First-principles data

We ran vdW-DF-cx on As1 Sb1 Y2 (space group #194) and found that its DOS near E_F (about ±0.2 eV) is 0.181 states/eV per atom.
We ran hybrid DFT (HSE06) on the (110) surface of AuAgSb (space group F-43m) (4.5 Å film) and found that its DOS near E_F (about ±0.2 eV) is 0.424 states/eV per atom.